Computed values

[SevenNet-0+D3(BJ) (machine-learned potential)] Li2CdSiSeSTe2 [Cm]: polycrystalline transverse sound velocity = 1.179 km s⁻¹, Debye characteristic temperature from elastic data = 136.3 K
[r2SCAN] α-VIr [#65]: polycrystalline transverse sound velocity = 2.959 km s⁻¹, Debye characteristic temperature from elastic data = 412.3 K
[PBEsol] Ca3 Se1 Te2 [#71]: polycrystalline transverse sound velocity = 2.548 km s⁻¹, Debye characteristic temperature from elastic data = 273.1 K
[PET-OMat-S (machine-learned potential)] La4Zn4As3P [Imm2]: polycrystalline transverse sound velocity = 2.497 km s⁻¹, Debye characteristic temperature from elastic data = 292.8 K
[PET-OMat-S (machine-learned potential)] Fe6 In5 Pb1 [#71]: polycrystalline transverse sound velocity = 2.056 km s⁻¹, Debye characteristic temperature from elastic data = 258.7 K
[PET-OMAD-S (machine-learned potential)] Au1 Nb6 Pd1 [#200]: polycrystalline transverse sound velocity = 2.440 km s⁻¹, Debye characteristic temperature from elastic data = 316.7 K
[PBEsol] Ba1 Ca1 O3 Pt1 [#12]: polycrystalline transverse sound velocity = 2.584 km s⁻¹, Debye characteristic temperature from elastic data = 347.8 K
[PET-OMAD-S (machine-learned potential)] Cl1 Cs1 I4 Rb4 [#71]: polycrystalline transverse sound velocity = 1.153 km s⁻¹, Debye characteristic temperature from elastic data = 106.5 K
[r2SCAN] YInSe3 [P21/m]: polycrystalline transverse sound velocity = 1.516 km s⁻¹, Debye characteristic temperature from elastic data = 160.7 K
[PET-MAD-S 1.6 (machine-learned potential)] Al1 Cu2 In1 S1 Se3 [#1]: polycrystalline transverse sound velocity = 2.242 km s⁻¹, Debye characteristic temperature from elastic data = 266.2 K
[MACE-MPA-0+D3(BJ) (machine-learned potential)] Ca2 Ge3 O10 Si1 [#2]: polycrystalline transverse sound velocity = 3.822 km s⁻¹, Debye characteristic temperature from elastic data = 568.0 K
[PET-MAD-S 1.6 (machine-learned potential)] Br5 Cd1 Cl1 Rb1 Y1 [#1]: polycrystalline transverse sound velocity = 1.175 km s⁻¹, Debye characteristic temperature from elastic data = 117.4 K